Simulation summary

HSE predicts that Ba2PdGa2 (C2/m) has a density of states within about 0.2 eV of the Fermi level of 0.555 states/eV per atom.
r²SCAN predicts that the (10-10) surface of Mg3PdAl3Ge2 (P-62m) (17.5 Å thick) has a density of states within about 0.2 eV of the Fermi level of 0.265 states/eV per atom.
HSE predicts that the (110) surface of PdNi2Al3 (P4/mmm) (6.2 Å thick) has a density of states within about 0.2 eV of the Fermi level of 0.351 states/eV per atom.
optB88-vdW gives the (110) surface of L21 VRu2Ga (8.4 Å thick) a density of states within about 0.2 eV of the Fermi level of 0.680 states/eV per atom.